First-principles data

Within r2SCAN meta-GGA, neutral platinum on the tellurium site in Sc₆PtTe₂ in P31m, #157 (27-atom host supercell) is found to have a mean radial shift ⟨Δr⟩ of the defect's first neighbours (negative if inward) of -0.109 Å and a displacement d_max of the most displaced host atom of 0.190 Å.
Within PET-OMat-S (machine-learned potential), a tantalum-on-hafnium substitution in HfNbZn₂ in P4/mmm, #123 (1-in-8 replacement) is found to have a substitution energy of 0.39 eV.
The (100) surface of Sr2Cu2CoO2S2 in I4/mmm (7.6 Å film) was studied in DFT-LDA, where its density of electronic states g(E) within roughly 0.2 eV on either side of the Fermi level equals 0.438 states/eV per atom, its spin polarization near the Fermi level equals -79.25 % and its highest spin moment of any atom equals 2.161 Bohr magnetons.
Within PET-OMAD-S (machine-learned potential), neutral zirconium on the osmium site in ZrOsAs in P31m, #157 (27-atom supercell, elemental reference states) is found to have a formation energy E_f of -0.03 eV.
Ti₄Rh₃Co in P4/mmm, #123 was studied in r2SCAN meta-GGA, where its cell length a equals 2.971 Å and its cell length c equals 13.04 Å.
LaCoAl in P2₁/c, #14 was studied in HSE12, where its density of electronic states g(E) within roughly 0.4 eV on either side of the Fermi level equals 0.388 states/eV per atom.
Within HSE06 hybrid DFT, a bromine-on-oxygen substitution in modified-fluorite RuO₂ (1-in-16 replacement) is found to have a density of electronic states g(E) within roughly 0.4 eV on either side of the Fermi level of 0.250 states/eV per atom.
Within r2SCAN+rVV10, Fe₂Co₃Ge (10-10) in P-3m1, #164 (10.3 Å thick layer) is found to have a density of electronic states g(E) within roughly 0.2 eV on either side of the Fermi level of 0.349 states/eV per atom, a spin polarization near the Fermi level of -6.93 % and a highest spin moment of any atom of 3.270 Bohr magnetons.